Computed values

formula; symmetry; theory; gap of the paramagnet by DMFT on the frontier bands [eV]; lasting local moment by DMFT on the frontier bands [μB]
SrV₂O₅; Pmmn, #59; r2SCAN+DMFT on the frontier bands at 600 K, paramagnetic; 1.86; 1